Simulation summary

RPBE ΔSCF on r2SCAN+rVV10 geometries gives a surface Ir atom (bonded to 9 Ir, and to Cl of the adsorbate; 1.2 Å below the adsorbate-free surface's top heavy atom) beside intact adsorbed HCl on (2×2) phase of fcc-site O on Ir(111) at 1/4 ML coverage (θ = 0.98 nm⁻²) (remark: at best metastable, as a reacted form is lower) a core-level Ir 4f7/2 binding energy (from the Fermi level, calibrated to one measured line) of 60.34 eV and a core-level Ir 4f7/2 binding-energy shift (relative to the substrate's own line) of -0.47 eV.